Calculated properties

alpha-quartz SiO2 [P3221], Si vacancy next to a F-for-O substitution, charge -1, C1 symmetry, atom: the defect's O, with 1 O and 1 Si as neighbours; r2SCAN; largest eigenvalue of the on-site force-constant matrix (all other atoms held fixed): 33.1 eV/Å²; on-site force constant along the intermediate principal axis (all other atoms fixed): 19.3 eV/Å²; smallest eigenvalue of the on-site force-constant matrix with all other atoms held fixed: 4.33 eV/Å²
zinc-blende Si0.5Ge0.5, B-for-Ge substitution, an ordered alloy, charge -1, Td symmetry, atom: the defect's B, with 4 Si as neighbours; r2SCAN; largest eigenvalue of the on-site force-constant matrix (all other atoms held fixed): 12.0 eV/Å²; on-site force constant along the intermediate principal axis (all other atoms fixed): 12.0 eV/Å²; smallest eigenvalue of the on-site force-constant matrix with all other atoms held fixed: 12.0 eV/Å²
c-Si, N at an interstitial site next to a Sb substitutional, charge +1, Cs symmetry, atom: the defect's N, with 3 Si as neighbours; r2SCAN; largest eigenvalue of the on-site force-constant matrix (all other atoms held fixed): 32.7 eV/Å²; on-site force constant along the intermediate principal axis (all other atoms fixed): 25.2 eV/Å²; smallest eigenvalue of the on-site force-constant matrix with all other atoms held fixed: 3.65 eV/Å²
4H-SiC [P63mc], N at an interstitial site next to N at an interstitial site, 4H polytype, charge -2, Cs symmetry, atom: one of the defect's two N, with 1 C and 2 Si as neighbours; r2SCAN (remark: further local modes may be missing); largest eigenvalue of the on-site force-constant matrix (all other atoms held fixed): 61.3 eV/Å²; on-site force constant along the intermediate principal axis (all other atoms fixed): 31.9 eV/Å²; smallest eigenvalue of the on-site force-constant matrix with all other atoms held fixed: 5.19 eV/Å²
beta-Si3N4 [P63/m], C on Si's site next to Ti on Si's site, charge 0, Cs symmetry, atom: the defect's C, with 4 N as neighbours; r2SCAN; largest eigenvalue of the on-site force-constant matrix (all other atoms held fixed): 27.8 eV/Å²; on-site force constant along the intermediate principal axis (all other atoms fixed): 25.9 eV/Å²; smallest eigenvalue of the on-site force-constant matrix with all other atoms held fixed: 25.6 eV/Å²
wurtzite ZnO [P63mc], N on O's site, charge 0, Cs but nearly C3v symmetry, atom: the defect's N, with 4 Zn as neighbours; r2SCAN; largest eigenvalue of the on-site force-constant matrix (all other atoms held fixed): 13.9 eV/Å²; on-site force constant along the intermediate principal axis (all other atoms fixed): 12.9 eV/Å²; smallest eigenvalue of the on-site force-constant matrix with all other atoms held fixed: 11.2 eV/Å²
HfO2 [Pca21], C on O's site next to interstitial H, charge -3, at a 4-fold site of O, C1 symmetry, atom: the defect's C, with 4 Hf as neighbours; r2SCAN; largest eigenvalue of the on-site force-constant matrix (all other atoms held fixed): 28.4 eV/Å²; on-site force constant along the intermediate principal axis (all other atoms fixed): 23.0 eV/Å²; smallest eigenvalue of the on-site force-constant matrix with all other atoms held fixed: 19.8 eV/Å²
cubic Y2O3 [Ia-3], N on O's site, charge -1, C1 symmetry, atom: the defect's N, with 4 Y as neighbours; r2SCAN; largest eigenvalue of the on-site force-constant matrix (all other atoms held fixed): 18.7 eV/Å²; on-site force constant along the intermediate principal axis (all other atoms fixed): 12.4 eV/Å²; smallest eigenvalue of the on-site force-constant matrix with all other atoms held fixed: 10.7 eV/Å²
beta-Ga2O3 [C2/m], In on Ga's site next to interstitial H, charge +1, at a 6-fold site of Ga, C1 symmetry, atom: the defect's H, with 1 O as neighbours; r2SCAN; largest eigenvalue of the on-site force-constant matrix (all other atoms held fixed): 34.1 eV/Å²; on-site force constant along the intermediate principal axis (all other atoms fixed): 5.27 eV/Å²; smallest eigenvalue of the on-site force-constant matrix with all other atoms held fixed: 2.23 eV/Å²; ΔZPE (H − D, harmonic approximation): 88 meV
zinc-blende GaAs, Si-for-Ga substitution, charge +1, Td symmetry, atom: the defect's Si, with 4 As as neighbours; r2SCAN; largest eigenvalue of the on-site force-constant matrix (all other atoms held fixed): 12.1 eV/Å²; on-site force constant along the intermediate principal axis (all other atoms fixed): 12.1 eV/Å²; smallest eigenvalue of the on-site force-constant matrix with all other atoms held fixed: 12.1 eV/Å²
wurtzite AlN [P63mc], interstitial C, charge -2, Cs symmetry, atom: the defect's C, with 1 N and 4 Al as neighbours; r2SCAN; largest eigenvalue of the on-site force-constant matrix (all other atoms held fixed): 42.5 eV/Å²; on-site force constant along the intermediate principal axis (all other atoms fixed): 22.2 eV/Å²; smallest eigenvalue of the on-site force-constant matrix with all other atoms held fixed: 17.9 eV/Å²
α-Al2O3 [R-3c], C on O's site next to Si on Al's site, charge -1, C1 symmetry, atom: the defect's C, with 1 Si and 3 Al as neighbours; r2SCAN; largest eigenvalue of the on-site force-constant matrix (all other atoms held fixed): 48.2 eV/Å²; on-site force constant along the intermediate principal axis (all other atoms fixed): 33.8 eV/Å²; smallest eigenvalue of the on-site force-constant matrix with all other atoms held fixed: 17.0 eV/Å²